Simulation summary

| Crystal | Space group | Case | Method | Remark | Substitution energy [eV] |
|---|---|---|---|---|---|
| Cd2Hg2SeTe3 | Pmm2 | Br substituting for Te (site 1 of 2), 1 in 12 | vdW-DF3-opt2 | doubtful: it includes the strain energy of another functional's geometry | -0.46 |
| calcium copper aluminum sulfide (CaCu2AlS4) | I-42m | Cd at the Al position (CdAl), 1 in 4 | r2SCAN+D3(BJ)-ATM | - | 2.58 |
| SnGeSi4 | I-4m2 | Bi substituting for Sn, 1 in 5 | LDA | doubtful: it includes the strain energy of another functional's geometry | 1.01 |
| terbium iridium boride (TbIr3B2) | P6/mmm | Ga at the B position (GaB), 1 in 12 | PET-OMat-S (machine-learned potential) | - | 0.29 |
| molybdenum silicide (Mo2Si) | I4/mcm | Nb at the Mo position (NbMo), 1 in 16 | HSE06 | - | -0.62 |
| InAl2P2As | P63mc | S at the As position (SAs), 1 in 8 | PBEsol | doubtful | -0.36 |
| K3ScCl6 | R-3 | Y substituting for Sc, 1 in 4 | r2SCAN+rVV10 | - | -0.66 |
| Mg2Y3Au2AgIn | Cm | Pt at the Au position (PtAu), 1 in 6 | HSE06 | - | -0.94 |